Relaxed structures from a DFT study of Be on Ga's site at the threading edge (a-type) dislocation in GaN (P63mc)

They can include metastable forms and reference structures, such as a clean host or a free molecule. Learned potentials proposed many of the starting structures, and made any amorphous part.

The defect in the dipole's cell (BeGa339N340, charge +1), relaxed in r2SCAN:
680
Lattice="27.1054 0 -0.0001 1.511 27.6512 -0.0001 0 0 10.3674" pbc="T T T"
Ga 19.525 12.542 -0.001
Ga 16.499 12.69 0
Ga 13.502 12.897 -0.001
Ga 15.087 15.663 0.002
Ga 12.083 15.864 0.001
Ga 9.046 16.015 -0.001
Ga 16.767 18.412 0.005
Ga 13.716 18.604 0.002
Ga 10.629 18.745 0
Ga 21.041 23.698 0.002
Ga 17.534 23.892 0.004
Ga 24.535 23.897 0.001
Ga 14.146 24.077 -0.001
Ga 19.348 26.494 -0.001
Ga 22.721 26.495 -0.001
Ga 15.942 26.66 0.001
Ga 26.137 26.659 -0.001
N 22.426 18.075 1.762
N 22.734 7.025 1.949
N 25.956 7.142 1.949
N 2.091 7.361 1.947
N 9.892 7.413 1.95
N 5.21 7.797 1.946
N 6.779 7.808 1.947
N 17.975 9.809 1.944
N 21.077 9.77 1.941
N 24.171 9.853 1.939
N 14.906 9.955 1.946
N 11.878 10.148 1.943
N 27.208 10.058 1.937
N 3.032 10.38 1.919
N 8.942 10.421 1.921
N 5.986 10.653 1.895
N 19.523 12.545 1.935
N 22.573 12.566 1.931
N 16.505 12.703 1.942
N 25.575 12.78 1.932
N 13.511 12.92 1.944
N 1.43 13.073 1.932
N 10.534 13.139 1.936
N 4.434 13.297 1.925
N 7.525 13.317 1.926
N 21.033 15.25 1.913
N 18.056 15.417 1.934
N 24.005 15.465 1.915
N 15.093 15.689 1.947
N 26.959 15.791 1.936
N 12.093 15.883 1.943
N 2.877 15.994 1.935
N 9.059 16.033 1.938
N 5.966 16.071 1.936
N 19.607 18.07 1.918
N 25.327 18.505 1.935
N 13.702 18.623 1.946
N 1.262 18.697 1.938
N 4.372 18.801 1.941
N 7.509 18.82 1.943
N 10.63 18.757 1.945
N 18.729 21.132 1.947
N 23.34 21.148 1.934
N 15.52 21.305 1.946
N 26.556 21.349 1.94
N 2.667 21.481 1.948
N 19.521 1.527 1.962
N 16.193 1.584 1.963
N 22.857 1.57 1.962
N 12.82 1.74 1.963
N 26.248 1.719 1.961
N 2.559 1.906 1.964
N 9.423 1.921 1.965
N 5.995 2.083 1.971
N 17.881 4.274 1.957
N 21.165 4.26 1.956
N 24.473 4.331 1.957
N 14.586 4.368 1.958
N 0.73 4.491 1.959
N 11.242 4.532 1.961
N 4.167 4.705 1.968
N 7.818 4.724 1.969
N 19.523 7.004 1.95
N 16.321 7.071 1.952
N 13.12 7.212 1.953
N 16.725 18.439 1.95
N 12.33 21.445 1.952
N 5.895 21.547 1.95
N 9.119 21.534 1.951
N 21.031 23.637 1.986
N 17.535 23.864 1.973
N 24.535 23.875 1.97
N 14.147 24.057 1.962
N 27.948 24.076 1.959
N 4.195 24.218 1.958
N 10.813 24.206 1.959
N 7.508 24.264 1.958
N 19.353 26.457 1.971
N 22.713 26.457 1.97
N 15.947 26.627 1.966
N 26.133 26.624 1.964
N 2.44 26.808 1.961
N 12.558 26.809 1.963
N 5.831 26.962 1.963
N 9.182 26.963 1.964
Ga 23.99 17.266 2.535
Ga 17.85 0.676 2.59
Ga 21.194 0.674 2.59
Ga 14.473 0.824 2.591
Ga 24.584 0.818 2.59
Ga 0.888 0.997 2.59
Ga 11.084 1.002 2.591
Ga 4.308 1.168 2.588
Ga 7.68 1.17 2.588
Ga 16.216 3.437 2.589
Ga 19.52 3.38 2.589
Ga 22.832 3.421 2.588
Ga 12.88 3.586 2.589
Ga 26.186 3.561 2.588
Ga 2.483 3.749 2.592
Ga 9.497 3.768 2.593
Ga 5.994 3.965 2.593
Ga 17.907 6.119 2.589
Ga 21.136 6.103 2.589
Ga 14.683 6.215 2.589
Ga 24.376 6.173 2.587
Ga 0.53 6.33 2.586
Ga 11.447 6.376 2.587
Ga 3.818 6.532 2.587
Ga 8.172 6.553 2.589
Ga 19.518 8.841 2.591
Ga 16.399 8.911 2.593
Ga 22.651 8.862 2.59
Ga 25.759 8.977 2.59
Ga 13.321 9.056 2.593
Ga 1.699 9.188 2.591
Ga 10.289 9.247 2.593
Ga 4.609 9.555 2.584
Ga 7.376 9.571 2.584
Ga 17.976 11.635 2.594
Ga 21.058 11.593 2.59
Ga 24.135 11.68 2.588
Ga 14.943 11.795 2.593
Ga 27.148 11.899 2.585
Ga 11.945 11.998 2.59
Ga 3.003 12.201 2.586
Ga 8.971 12.242 2.588
Ga 5.985 12.408 2.586
Ga 19.512 14.346 2.595
Ga 22.579 14.369 2.585
Ga 16.497 14.526 2.594
Ga 25.574 14.607 2.581
Ga 13.525 14.765 2.591
Ga 1.429 14.903 2.585
Ga 10.529 14.97 2.589
Ga 4.44 15.1 2.588
Ga 7.504 15.121 2.589
Ga 21.064 17.013 2.561
Ga 18.048 17.203 2.599
Ga 15.136 17.529 2.595
Ga 26.916 17.621 2.586
Ga 12.121 17.718 2.59
Ga 2.848 17.814 2.587
Ga 5.946 17.891 2.588
Ga 9.053 17.856 2.589
Ga 22.393 19.711 2.579
Ga 16.963 20.263 2.589
Ga 25.098 20.317 2.582
Ga 13.865 20.452 2.587
Ga 28.215 20.517 2.582
Ga 4.302 20.627 2.585
Ga 7.504 20.648 2.587
Ga 10.696 20.586 2.587
Ga 19.19 22.943 2.609
Ga 22.882 22.943 2.603
Ga 15.769 23.13 2.591
Ga 26.314 23.165 2.587
Ga 2.56 23.31 2.586
Ga 12.436 23.278 2.588
Ga 5.864 23.381 2.586
Ga 9.145 23.369 2.587
Ga 21.034 25.558 2.592
Ga 17.604 25.717 2.59
Ga 24.468 25.723 2.589
Ga 14.207 25.896 2.591
Ga 27.885 25.91 2.589
Ga 10.837 26.05 2.589
Ga 4.167 26.059 2.588
Ga 7.506 26.108 2.588
Ga 19.657 19.734 2.688
N 21.816 19.86 4.445
N 22.829 3.439 4.549
N 26.177 3.58 4.549
N 17.911 6.124 4.543
N 21.128 6.11 4.542
N 14.709 6.215 4.542
N 24.35 6.178 4.54
N 0.448 6.321 4.536
N 11.533 6.363 4.538
N 3.561 6.489 4.516
N 8.436 6.509 4.518
N 19.515 8.839 4.536
N 16.402 8.903 4.536
N 22.644 8.859 4.533
N 13.34 9.041 4.535
N 25.742 8.967 4.53
N 1.66 9.168 4.526
N 10.332 9.223 4.53
N 4.537 9.54 4.496
N 7.452 9.556 4.497
N 17.968 11.628 4.533
N 21.056 11.589 4.529
N 24.141 11.671 4.526
N 14.938 11.782 4.535
N 27.154 11.884 4.526
N 11.943 11.979 4.534
N 3 12.195 4.518
N 8.978 12.236 4.52
N 5.987 12.373 4.507
N 19.502 14.344 4.526
N 22.588 14.367 4.518
N 16.495 14.525 4.532
N 25.584 14.6 4.521
N 13.521 14.749 4.536
N 1.438 14.892 4.525
N 10.525 14.96 4.531
N 4.449 15.085 4.523
N 7.499 15.105 4.525
N 21.04 17.006 4.481
N 18.093 17.24 4.525
N 23.981 17.29 4.474
N 15.161 17.52 4.54
N 26.907 17.614 4.529
N 12.129 17.71 4.538
N 2.846 17.808 4.531
N 9.052 17.849 4.535
N 5.945 17.886 4.533
N 20.246 19.85 4.509
N 17.162 20.248 4.54
N 24.916 20.303 4.531
N 13.921 20.45 4.547
N 28.166 20.52 4.54
N 4.288 20.633 4.541
N 10.711 20.588 4.544
N 7.504 20.654 4.542
N 2.551 23.327 4.549
N 5.861 23.397 4.548
N 9.147 23.382 4.549
N 17.847 0.695 4.558
N 21.196 0.696 4.557
N 14.473 0.847 4.554
N 24.583 0.847 4.553
N 0.886 1.025 4.554
N 11.086 1.024 4.555
N 4.312 1.2 4.559
N 7.676 1.2 4.559
N 19.519 3.394 4.55
N 16.217 3.451 4.55
N 12.889 3.6 4.55
N 2.47 3.763 4.556
N 9.512 3.777 4.558
N 5.995 4.024 4.57
N 19.217 22.938 4.576
N 22.85 22.952 4.571
N 15.792 23.125 4.56
N 26.29 23.168 4.554
N 12.445 23.289 4.552
N 21.033 25.576 4.568
N 17.608 25.737 4.558
N 24.464 25.749 4.557
N 14.211 25.915 4.556
N 27.88 25.936 4.554
N 4.169 26.087 4.554
N 7.506 26.129 4.553
N 10.836 26.072 4.555
Ga 4.883 7.715 5.08
Ga 7.109 7.73 5.082
Ga 16.188 1.614 5.181
Ga 19.521 1.555 5.181
Ga 22.862 1.603 5.181
Ga 12.819 1.768 5.181
Ga 26.248 1.752 5.18
Ga 2.556 1.933 5.18
Ga 9.426 1.945 5.18
Ga 5.995 2.119 5.177
Ga 17.881 4.291 5.179
Ga 21.163 4.279 5.179
Ga 14.591 4.384 5.177
Ga 24.467 4.352 5.176
Ga 0.711 4.507 5.174
Ga 11.261 4.544 5.174
Ga 4.121 4.734 5.18
Ga 7.865 4.752 5.181
Ga 19.522 7.009 5.179
Ga 22.721 7.032 5.178
Ga 16.332 7.073 5.179
Ga 25.912 7.144 5.175
Ga 13.165 7.209 5.176
Ga 1.945 7.352 5.174
Ga 10.041 7.401 5.176
Ga 17.973 9.801 5.184
Ga 21.075 9.766 5.182
Ga 24.166 9.847 5.181
Ga 14.909 9.941 5.183
Ga 27.194 10.046 5.179
Ga 11.894 10.131 5.181
Ga 3.011 10.377 5.173
Ga 8.967 10.416 5.175
Ga 5.988 10.576 5.162
Ga 19.52 12.532 5.188
Ga 22.581 12.556 5.182
Ga 16.496 12.686 5.186
Ga 25.586 12.766 5.179
Ga 13.5 12.896 5.183
Ga 1.441 13.059 5.177
Ga 10.525 13.125 5.181
Ga 4.449 13.267 5.177
Ga 7.512 13.287 5.178
Ga 21.042 15.241 5.193
Ga 18.053 15.403 5.195
Ga 24.018 15.466 5.18
Ga 15.08 15.661 5.188
Ga 26.976 15.767 5.179
Ga 12.081 15.863 5.185
Ga 2.89 15.974 5.181
Ga 9.046 16.015 5.183
Ga 5.966 16.056 5.18
Ga 19.657 18.04 5.23
Ga 22.423 18.071 5.191
Ga 16.74 18.409 5.203
Ga 25.315 18.466 5.188
Ga 13.707 18.604 5.19
Ga 1.26 18.681 5.185
Ga 10.627 18.746 5.185
Ga 4.371 18.794 5.182
Ga 7.505 18.814 5.182
Ga 18.831 21.144 5.216
Ga 23.229 21.149 5.196
Ga 15.577 21.291 5.19
Ga 26.501 21.336 5.182
Ga 12.343 21.447 5.183
Ga 2.651 21.487 5.18
Ga 9.119 21.539 5.181
Ga 5.891 21.555 5.18
Ga 21.037 23.711 5.205
Ga 17.524 23.907 5.196
Ga 24.547 23.919 5.194
Ga 14.143 24.078 5.186
Ga 27.949 24.101 5.183
Ga 4.197 24.24 5.181
Ga 10.809 24.225 5.182
Ga 7.506 24.281 5.181
Ga 19.347 26.498 5.185
Ga 22.722 26.499 5.184
Ga 15.94 26.663 5.185
Ga 26.14 26.664 5.184
Ga 2.443 26.84 5.182
Ga 12.553 26.837 5.183
Ga 5.835 26.991 5.18
Ga 9.175 26.989 5.18
N 19.522 1.529 7.146
N 16.193 1.585 7.147
N 22.857 1.571 7.146
N 12.819 1.742 7.146
N 26.248 1.721 7.145
N 2.559 1.906 7.147
N 9.423 1.922 7.148
N 17.881 4.276 7.141
N 21.165 4.261 7.14
N 24.473 4.332 7.14
N 14.586 4.369 7.142
N 0.73 4.492 7.143
N 11.242 4.533 7.145
N 19.524 7.006 7.134
N 22.734 7.028 7.133
N 16.322 7.073 7.136
N 25.955 7.143 7.133
N 13.12 7.213 7.137
N 2.091 7.362 7.131
N 9.892 7.413 7.134
N 5.21 7.797 7.13
N 6.779 7.808 7.131
N 17.977 9.815 7.128
N 21.077 9.776 7.125
N 24.169 9.858 7.123
N 14.906 9.956 7.13
N 11.878 10.147 7.127
N 27.208 10.058 7.122
N 3.033 10.379 7.102
N 8.942 10.42 7.104
N 5.987 10.652 7.079
N 19.527 12.56 7.121
N 22.571 12.58 7.114
N 16.505 12.706 7.126
N 25.576 12.783 7.118
N 13.511 12.919 7.128
N 1.431 13.072 7.115
N 10.533 13.139 7.12
N 4.435 13.296 7.109
N 7.525 13.317 7.11
N 21.038 15.302 7.11
N 18.052 15.431 7.124
N 24.014 15.489 7.112
N 15.09 15.687 7.131
N 26.967 15.787 7.118
N 12.092 15.882 7.127
N 2.88 15.992 7.119
N 9.058 16.033 7.122
N 5.967 16.07 7.12
N 19.593 18.109 7.12
N 22.483 18.124 7.067
N 16.712 18.44 7.137
N 25.342 18.495 7.122
N 13.697 18.62 7.132
N 1.27 18.694 7.125
N 4.375 18.8 7.126
N 7.509 18.82 7.127
N 10.629 18.756 7.129
N 18.612 21.147 7.129
N 23.449 21.159 7.111
N 15.511 21.294 7.139
N 26.572 21.341 7.128
N 12.326 21.444 7.136
N 2.673 21.481 7.132
N 5.897 21.548 7.134
N 9.118 21.534 7.135
N 14.144 24.057 7.146
N 27.951 24.078 7.143
N 4.196 24.219 7.141
N 10.813 24.206 7.143
N 7.508 24.264 7.142
N 15.945 26.632 7.15
N 26.136 26.629 7.148
N 2.441 26.809 7.145
N 12.558 26.81 7.147
N 5.831 26.963 7.147
N 9.181 26.963 7.148
N 5.995 2.084 7.154
N 4.167 4.706 7.152
N 7.818 4.725 7.153
N 21.03 23.638 7.174
N 17.523 23.881 7.158
N 24.548 23.891 7.156
N 19.352 26.459 7.156
N 22.714 26.459 7.154
Ga 19.942 19.933 7.706
Ga 22.177 19.904 7.748
Ga 17.851 0.677 7.774
Ga 21.194 0.675 7.774
Ga 14.472 0.827 7.775
Ga 24.585 0.821 7.774
Ga 0.888 0.998 7.774
Ga 11.084 1.002 7.775
Ga 4.308 1.168 7.772
Ga 7.68 1.17 7.772
Ga 16.216 3.438 7.773
Ga 19.521 3.381 7.773
Ga 22.832 3.422 7.772
Ga 12.88 3.587 7.773
Ga 26.186 3.562 7.772
Ga 2.483 3.749 7.776
Ga 9.497 3.768 7.777
Ga 5.994 3.965 7.777
Ga 17.907 6.121 7.773
Ga 21.136 6.105 7.772
Ga 14.684 6.216 7.773
Ga 24.375 6.175 7.771
Ga 0.529 6.331 7.77
Ga 11.447 6.377 7.771
Ga 3.818 6.532 7.771
Ga 8.173 6.553 7.773
Ga 19.519 8.844 7.775
Ga 16.4 8.914 7.777
Ga 22.651 8.865 7.774
Ga 25.758 8.98 7.774
Ga 13.322 9.056 7.777
Ga 1.698 9.188 7.775
Ga 10.29 9.247 7.776
Ga 4.609 9.555 7.768
Ga 7.376 9.571 7.768
Ga 17.98 11.644 7.778
Ga 21.059 11.602 7.775
Ga 24.132 11.688 7.773
Ga 14.944 11.797 7.777
Ga 27.148 11.9 7.771
Ga 11.945 11.998 7.774
Ga 3.004 12.2 7.77
Ga 8.971 12.241 7.772
Ga 5.985 12.408 7.77
Ga 19.519 14.371 7.778
Ga 22.578 14.392 7.771
Ga 16.501 14.534 7.779
Ga 25.574 14.613 7.77
Ga 13.525 14.764 7.776
Ga 1.431 14.901 7.771
Ga 10.529 14.969 7.773
Ga 4.442 15.099 7.772
Ga 7.505 15.12 7.773
Ga 21.066 17.085 7.814
Ga 18.071 17.24 7.789
Ga 23.991 17.297 7.82
Ga 15.139 17.528 7.781
Ga 26.92 17.619 7.775
Ga 12.119 17.717 7.775
Ga 2.851 17.813 7.773
Ga 5.948 17.89 7.772
Ga 9.052 17.855 7.773
Ga 16.997 20.259 7.786
Ga 25.083 20.31 7.772
Ga 13.866 20.451 7.771
Ga 28.219 20.516 7.768
Ga 4.305 20.626 7.769
Ga 7.504 20.648 7.77
Ga 10.695 20.586 7.771
Ga 19.17 22.923 7.785
Ga 22.901 22.922 7.783
Ga 15.767 23.122 7.771
Ga 26.316 23.157 7.769
Ga 2.561 23.309 7.769
Ga 12.435 23.277 7.771
Ga 5.864 23.381 7.77
Ga 9.145 23.369 7.771
Ga 21.034 25.552 7.776
Ga 17.602 25.722 7.778
Ga 24.47 25.728 7.777
Ga 14.207 25.896 7.774
Ga 27.885 25.911 7.773
Ga 10.837 26.05 7.772
Ga 4.167 26.06 7.772
Ga 7.506 26.108 7.771
N 17.847 0.693 9.742
N 21.196 0.694 9.741
N 14.473 0.845 9.739
N 24.582 0.844 9.738
N 0.886 1.025 9.738
N 11.087 1.024 9.739
N 4.312 1.2 9.742
N 7.676 1.2 9.743
N 19.519 3.393 9.734
N 22.829 3.438 9.733
N 16.217 3.451 9.734
N 12.889 3.599 9.734
N 26.177 3.58 9.733
N 2.47 3.763 9.74
N 9.512 3.777 9.741
N 17.911 6.124 9.726
N 21.128 6.11 9.726
N 14.709 6.215 9.725
N 24.35 6.178 9.724
N 0.447 6.321 9.72
N 11.533 6.363 9.722
N 3.56 6.49 9.7
N 8.436 6.51 9.702
N 19.516 8.839 9.719
N 16.403 8.905 9.72
N 22.644 8.859 9.717
N 13.341 9.042 9.719
N 25.742 8.968 9.714
N 1.658 9.17 9.71
N 10.332 9.224 9.713
N 4.536 9.541 9.68
N 7.452 9.557 9.681
N 17.972 11.632 9.716
N 21.057 11.59 9.713
N 24.14 11.671 9.71
N 14.94 11.783 9.719
N 27.148 11.891 9.712
N 11.944 11.98 9.718
N 2.997 12.197 9.702
N 8.978 12.237 9.704
N 5.986 12.374 9.691
N 19.513 14.353 9.707
N 22.589 14.362 9.697
N 16.502 14.529 9.718
N 25.564 14.618 9.708
N 13.524 14.75 9.721
N 1.429 14.896 9.711
N 10.526 14.961 9.715
N 4.445 15.086 9.707
N 7.498 15.106 9.709
N 21.146 17.048 9.721
N 18.129 17.247 9.72
N 23.854 17.35 9.735
N 15.175 17.522 9.728
N 26.871 17.62 9.719
N 12.133 17.71 9.723
N 2.834 17.809 9.717
N 9.052 17.849 9.719
N 5.941 17.887 9.717
N 17.167 20.255 9.748
N 24.93 20.32 9.728
N 13.922 20.451 9.733
N 28.169 20.522 9.726
N 4.289 20.633 9.725
N 10.712 20.588 9.729
N 7.504 20.653 9.726
N 15.793 23.127 9.741
N 26.292 23.171 9.737
N 2.551 23.327 9.733
N 12.446 23.289 9.736
N 5.861 23.397 9.732
N 9.147 23.382 9.733
N 17.61 25.732 9.746
N 24.46 25.74 9.745
N 14.212 25.914 9.74
N 27.88 25.936 9.738
N 4.169 26.087 9.737
N 7.506 26.129 9.736
N 10.836 26.072 9.739
N 5.995 4.024 9.753
N 21.868 19.732 9.762
N 20.293 19.839 9.759
N 19.219 22.928 9.757
N 22.846 22.923 9.754
N 21.034 25.573 9.753
Ga 4.883 7.716 10.264
Ga 7.109 7.731 10.266
Ga 5.987 10.576 10.346
Ga 23.985 15.517 10.341
Be 22.384 18.027 10.306
Ga 19.73 18.08 10.347
Ga 23.175 21.069 10.338
Ga 16.189 1.612 10.365
Ga 19.522 1.553 10.365
Ga 22.861 1.602 10.364
Ga 12.819 1.767 10.364
Ga 26.247 1.75 10.364
Ga 2.555 1.933 10.363
Ga 9.426 1.945 10.364
Ga 5.995 2.119 10.361
Ga 17.881 4.291 10.362
Ga 21.163 4.278 10.362
Ga 14.591 4.384 10.361
Ga 24.467 4.351 10.36
Ga 0.711 4.507 10.357
Ga 11.262 4.544 10.358
Ga 4.12 4.735 10.364
Ga 7.865 4.752 10.365
Ga 19.522 7.01 10.363
Ga 22.721 7.032 10.361
Ga 16.333 7.073 10.362
Ga 25.911 7.145 10.358
Ga 13.165 7.209 10.36
Ga 1.944 7.354 10.358
Ga 10.041 7.401 10.36
Ga 17.975 9.804 10.366
Ga 21.075 9.767 10.365
Ga 24.166 9.849 10.363
Ga 14.91 9.943 10.366
Ga 11.894 10.131 10.365
Ga 27.191 10.051 10.362
Ga 3.009 10.378 10.357
Ga 8.967 10.417 10.359
Ga 22.581 12.563 10.363
Ga 25.577 12.781 10.359
Ga 1.437 13.062 10.36
Ga 10.526 13.125 10.364
Ga 4.447 13.268 10.361
Ga 7.511 13.287 10.362
Ga 21.057 15.276 10.352
Ga 18.067 15.415 10.365
Ga 26.961 15.775 10.36
Ga 2.884 15.975 10.364
Ga 5.963 16.056 10.364
Ga 25.242 18.473 10.356
Ga 1.237 18.68 10.363
Ga 4.364 18.793 10.365
Ga 7.504 18.814 10.366
Ga 18.905 21.096 10.357
Ga 15.589 21.289 10.356
Ga 26.494 21.334 10.351
Ga 12.346 21.446 10.365
Ga 2.65 21.486 10.362
Ga 9.12 21.539 10.365
Ga 5.89 21.554 10.364
Ga 27.947 24.1 10.364
Ga 4.196 24.24 10.364
Ga 10.809 24.225 10.365
Ga 7.506 24.281 10.364
Ga 2.443 26.84 10.365
Ga 12.554 26.837 10.366
Ga 5.835 26.991 10.363
Ga 9.176 26.989 10.364
